BaFeNpO5 in C2/c was studied in r2SCAN+U shifted to the HSE06 gap, where its long-wavelength refractive index equals 2.17, its ε$_{inf}$ equals 4.69, its refractive index at 589 nm equals 2.53, its long-wavelength birefringence equals 0.139, its Δn(589 nm) equals 0.483 and its direct absorption edge (α = 1 μm⁻¹) equals 2.11 eV.
K$_2$SeF$_6$ in P$\bar{3}$m1, #164 was studied in r2SCAN shifted to the HSE06 gap, where its long-wavelength refractive index equals 1.63, its ε$_{inf}$ equals 2.67, its refractive index at 589 nm equals 1.66, its long-wavelength birefringence equals 0.027, its Δn(589 nm) equals 0.026 and its V-number equals 33.
Within r2SCAN+rVV10 shifted to the HSE06 gap, LiBiGe3Te5 in R3m is found to have a long-wavelength refractive index of 5.16, an ε$_{inf}$ of 26.6, a refractive index at 589 nm of 6.33, a long-wavelength birefringence of 0.395, a Δn(589 nm) of 1.041 and a direct absorption edge (α = 1 μm⁻¹) of 1.23 eV.
Pb2MgSnCl8 in P2/m was studied in r2SCAN+rVV10 shifted to the HSE06 gap, where its long-wavelength refractive index equals 2.01, its ε$_{inf}$ equals 4.05, its refractive index at 589 nm equals 2.09, its long-wavelength birefringence equals 0.049, its Δn(589 nm) equals 0.048 and its V-number equals 18.
Within r2SCAN+rVV10 shifted to the HSE06 gap, PuCl$_4$ in Cmmm, #65 is found to have a long-wavelength refractive index of 1.94, an ε$_{inf}$ of 3.78, a refractive index at 589 nm of 2.04, a long-wavelength birefringence of 0.294, a Δn(589 nm) of 0.384 and a direct absorption edge (α = 1 μm⁻¹) of 2.71 eV.
Within r2SCAN shifted to the HSE06 gap, RaU2O7 in I41/amd is found to have a long-wavelength refractive index of 2.04, an ε$_{inf}$ of 4.15, a refractive index at 589 nm of 2.09, a long-wavelength birefringence of 0.256, a Δn(589 nm) of 0.274 and a V-number of 28.
Within r2SCAN+rVV10 shifted to the HSE06 gap, Na$_2$Ni(CN)$_4$·3H$_2$O in P$\bar{1}$, #2 is found to have a long-wavelength refractive index of 1.62, an ε$_{inf}$ of 2.63, a refractive index at 589 nm of 1.65, a long-wavelength birefringence of 0.190, a Δn(589 nm) of 0.191 and a V-number of 31.
La$_{17}$Al$_4$Ge$_9$N$_{33}$ in F$\bar{4}$3m, #216 was studied in r2SCAN shifted to the HSE06 gap, where its long-wavelength refractive index equals 2.50, its ε$_{inf}$ equals 6.25, its refractive index at 589 nm equals 2.65, its V-number equals 12, its direct absorption edge (α = 1 μm⁻¹) equals 2.96 eV and its computed optical absorption onset relative to E$_g$ equals 0.14 eV.
Zn$_2$Co$_3$O$_8$ in P$\bar{1}$, #2 was studied in r2SCAN+U shifted to the HSE06 gap, where its long-wavelength refractive index equals 2.73, its ε$_{inf}$ equals 7.46, its refractive index at 589 nm equals 3.22, its long-wavelength birefringence equals 0.387, its Δn(589 nm) equals 0.696 and its direct absorption edge (α = 1 μm⁻¹) equals 2.17 eV.
Within r2SCAN+rVV10 shifted to the HSE06 gap, CuAsBrCl$_6$ in P1, #1 is found to have a long-wavelength refractive index of 2.02, an ε$_{inf}$ of 4.08, a refractive index at 589 nm of 2.23, a long-wavelength birefringence of 0.449, a Δn(589 nm) of 0.573 and a direct absorption edge (α = 1 μm⁻¹) of 2.32 eV.
Within r2SCAN shifted to the HSE06 gap, K$_2$Ba(CO$_3$)$_2$ in R$\bar{3}$m, #166 is found to have a long-wavelength refractive index of 1.56, an ε$_{inf}$ of 2.45, a refractive index at 589 nm of 1.58, a long-wavelength birefringence of 0.112, a Δn(589 nm) of 0.118 and a V-number of 62.
BAsSe$_4$ in I$\bar{4}$, #82 was studied in r2SCAN+rVV10 shifted to the HSE06 gap, where its long-wavelength refractive index equals 2.90, its ε$_{inf}$ equals 8.42, its refractive index at 589 nm equals 3.57, its long-wavelength birefringence equals 0.114, its Δn(589 nm) equals 0.032 and its direct absorption edge (α = 1 μm⁻¹) equals 2.01 eV.
Ba$_8$As$_3$PCl$_4$ in R$\bar{3}$m, #166 was studied in r2SCAN+rVV10 shifted to the HSE06 gap, where its long-wavelength refractive index equals 2.36, its ε$_{inf}$ equals 5.59, its refractive index at 589 nm equals 2.70, its long-wavelength birefringence equals 0.014, its Δn(589 nm) equals 0.028 and its direct absorption edge (α = 1 μm⁻¹) equals 1.74 eV.
Within r2SCAN shifted to the HSE06 gap, Li$_4$AlAsO$_6$ in C2, #5 is found to have a long-wavelength refractive index of 1.74, an ε$_{inf}$ of 3.04, a refractive index at 589 nm of 1.76, a long-wavelength birefringence of 0.027, a Δn(589 nm) of 0.028 and a V-number of 66.
Within r2SCAN+rVV10 shifted to the HSE06 gap, Al$_2$AmBr$_8$ in P2/c, #13 is found to have a long-wavelength refractive index of 1.82, an ε$_{inf}$ of 3.31, a refractive index at 589 nm of 1.86, a long-wavelength birefringence of 0.034, a Δn(589 nm) of 0.040 and a direct absorption edge (α = 1 μm⁻¹) of 3.02 eV.
C$_{10}$H$_{12}$AgF$_3$N$_2$O$_2$ in P$\bar{1}$, #2 was studied in r2SCAN+rVV10 shifted to the HSE06 gap, where its long-wavelength refractive index equals 1.69, its ε$_{inf}$ equals 2.85, its refractive index at 589 nm equals 1.72, its long-wavelength birefringence equals 0.093, its Δn(589 nm) equals 0.105 and its V-number equals 27.
Within r2SCAN+rVV10 shifted to the HSE06 gap, C$_{11}$H$_{18}$Cl$_3$N$_3$O$_3$ in Pc, #7 is found to have a long-wavelength refractive index of 1.63, an ε$_{inf}$ of 2.67, a refractive index at 589 nm of 1.65, a long-wavelength birefringence of 0.115, a Δn(589 nm) of 0.123 and a V-number of 52.
CsYCdF$_6$ in Imma, #74 was studied in r2SCAN shifted to the HSE06 gap, where its long-wavelength refractive index equals 1.43, its ε$_{inf}$ equals 2.04, its refractive index at 589 nm equals 1.44, its long-wavelength birefringence equals 0.014, its Δn(589 nm) equals 0.015 and its V-number equals 80.
GaAsO$_3$ in Pcca, #54 was studied in r2SCAN shifted to the HSE06 gap, where its long-wavelength refractive index equals 2.02, its ε$_{inf}$ equals 4.09, its refractive index at 589 nm equals 2.07, its long-wavelength birefringence equals 0.188, its Δn(589 nm) equals 0.209 and its V-number equals 28.
Within r2SCAN shifted to the HSE06 gap, CsVOF4 in Pnma is found to have a long-wavelength refractive index of 1.63, an ε$_{inf}$ of 2.66, a refractive index at 589 nm of 1.65, a long-wavelength birefringence of 0.081, a Δn(589 nm) of 0.087 and a V-number of 39.
Within r2SCAN+U shifted to the HSE06 gap, La$_2$FeGeO$_6$ in P$\bar{1}$, #2 is found to have a long-wavelength refractive index of 2.10, an ε$_{inf}$ of 4.42, a refractive index at 589 nm of 2.15, a long-wavelength birefringence of 0.051, a Δn(589 nm) of 0.053 and a V-number of 34.
Within r2SCAN shifted to the HSE06 gap, Sr$_3$YbRhO$_6$ in R$\bar{3}$c, #167 is found to have a long-wavelength refractive index of 1.99, an ε$_{inf}$ of 3.97, a refractive index at 589 nm of 2.04, a long-wavelength birefringence of 0.219, a Δn(589 nm) of 0.274 and a V-number of 26.
Within r2SCAN+rVV10 shifted to the HSE06 gap, LiBBr$_4$ in P$\bar{4}$2c, #112 is found to have a long-wavelength refractive index of 1.77, an ε$_{inf}$ of 3.13, a refractive index at 589 nm of 1.80, a long-wavelength birefringence of 0.004, a Δn(589 nm) of 0.003 and a V-number of 40.
Within r2SCAN+rVV10 shifted to the HSE06 gap, C$_8$H$_{12}$N$_2$O$_3$ in P2$_1$, #4 is found to have a long-wavelength refractive index of 1.65, an ε$_{inf}$ of 2.72, a refractive index at 589 nm of 1.66, a long-wavelength birefringence of 0.089, a Δn(589 nm) of 0.093 and a V-number of 69.